Computed values

compound & symmetry & functional & result \\
\hline
Mo$_{2}$AgEuO$_{8}$ & I-4, tetragonal & r2SCAN & hole mass (in the ab plane) 8.4 m_e; hole mass (along c) 26 m_e \\
TiInCuS$_{3}$ & P2$_{1}$/m, monoclinic & r2SCAN & hole mass (at 9° from a) 0.39 m_e; hole mass (at 9° from the normal to the ab plane) 0.70 m_e; hole mass (along b) 1.3 m_e \\
BiTaO$_{4}$ (bismuth tantalate) & I4$_{1}$/a, tetragonal & r2SCAN & hole mass (in the ab plane) 1.2 m_e; hole mass (along c) 6.8 m_e \\
FeCuBaF$_{7}$ & Cc, monoclinic & r²SCAN+U & hole mass (along c) 20 m_e \\
Cd3AsI2Br & Pm & r²SCAN+rVV10 & hole mass (along b) 0.17 m_e; hole mass (at 19° from c) 2.4 m_e; hole mass (at 19° from the normal to the bc plane) 2.6 m_e \\
La$_{2}$WO$_{10}$Te$_{2}$ & C2/c, monoclinic & r2SCAN & hole mass (at 5° from [101]) 2.1 m_e; hole mass (at 9° from [10−1]) 14 m_e; hole mass (along b) 15 m_e \\
Rb$_{3}$LiMg$_{2}$Cl$_{8}$ & P$\bar{3}$m1, no. 164 & r²SCAN+rVV10 & hole mass (in the ab plane) 2.0 m_e \\
H$_{5}$LuOs & Cmcm & r2SCAN & hole mass (along c) 0.46 m_e; hole mass (along a) 8.0 m_e; hole mass (along b) 42 m_e \\